Computed values

F_O in a-InGaZnO₄ (cooling rate 270 K/ps), at an O site originally bonded to Zn at 1.93 Å, In at 2.06 Å, In at 2.13 Å by HISS (remark: a learned potential made the glass; not checked against measurements; one site in one model) => charge-state transition level (−1/+1) under the CBM -0.89 eV